Crystal & Case & Functional & Remark & Longitudinal sound speed along c at open circuit [km/s] \\
\hline
wurtzite Al0.67Sc0.33N with Y on 8.33% of the cation sites & (0001) film at -2% biaxial strain, one quasi-random Al28Sc16Y4N48 cell & DFT-r2SCAN & not checked against measurements & 8.63 \\
lithium- and tantalum-codoped wurtzite GaN, with 8.33% and 8.33% of cation sites occupied, respectively & stress-free, one quasi-random Ga40Li4Ta4N48 cell & DFT-r2SCAN & not checked against measurements & 6.82 \\
calcium- and silicon-codoped wurtzite GaN, with 8.33% and 8.33% of cation sites occupied, respectively & stress-free, one quasi-random Ga40Ca4Si4N48 cell & DFT (LDA) & not checked against measurements & 7.86 \\
calcium- and hafnium-codoped wurtzite AlN, with 8.33% and 8.33% of cation sites occupied, respectively & (0001) film at 0% biaxial strain, one quasi-random Al40Ca4Hf4N48 cell & DFT (LDA) & not checked against measurements & 8.68 \\
wurtzite Al0.75Sc0.25N with Y on 8.33% of the cation sites & stress-free, one quasi-random Al32Sc12Y4N48 cell & DFT (LDA) & - & 8.49 \\
wurtzite GaN containing 33.3 at.% scandium relative to total cations & stress-free, one quasi-random Ga32Sc16N48 cell & DFT (LDA) & not checked against measurements & 7.02 \\
zirconium-doped wurtzite Al$_{0.75}$Sc$_{0.25}$N (6.25% of the cation sites) with 2.08% compensating cation vacancies & (0001) film at -1% biaxial strain, one quasi-random Al32Sc12Zr3N48 cell & DFT-PBEsol & not checked against measurements & 8.53 \\
wurtzite AlN containing 25 at.% dysprosium relative to total cations & stress-free, one quasi-random Al36Dy12N48 cell & DFT-HSE06 & - & 7.56 \\
lithium- and silicon-codoped wurtzite AlN, with 12.5% and 25% of cation sites occupied, respectively & stress-free, one quasi-random Al30Si12Li6N48 cell & DFT-HSE06 & - & 10.86 \\
magnesium- and tantalum-codoped wurtzite AlN, with 16.7% and 8.33% of cation sites occupied, respectively & stress-free, one quasi-random Al36Mg8Ta4N48 cell & DFT-PBEsol & - & 8.60 \\
wurtzite Al0.75Sc0.25N with In on 16.7% of the cation sites & stress-free, one quasi-random Al28Sc12In8N48 cell & r2SCAN+rVV10 & - & 8.22 \\
wurtzite GaN containing 25 at.% scandium relative to total cations & (0001) film at -1% biaxial strain, one quasi-random Ga36Sc12N48 cell & DFT-r2SCAN & not checked against measurements & 7.51 \\
zirconium-doped wurtzite AlN (6.25% of the cation sites) with 2.08% compensating cation vacancies & stress-free, one quasi-random Al44Zr3N48 cell & r2SCAN+rVV10 & - & 10.21 \\
wurtzite GaN with Y on 33.3% of the cation sites & (0001) film at +3% biaxial strain, one quasi-random Ga32Y16N48 cell & DFT (LDA) & not checked against measurements & 6.43 \\
Zn,O-codoped wurtzite GaN with 2.08% of the cation sites occupied by Zn and 2.08% of the anion sites by O & stress-free, one quasi-random Ga47ZnN47O cell & DFT-HSE06 & not checked against measurements & 8.12 \\
calcium- and hafnium-codoped wurtzite GaN, with 16.7% and 16.7% of cation sites occupied, respectively & (0001) film at +2% biaxial strain, one quasi-random Ga32Ca8Hf8N48 cell & r2SCAN+rVV10 & not checked against measurements & 5.96 \\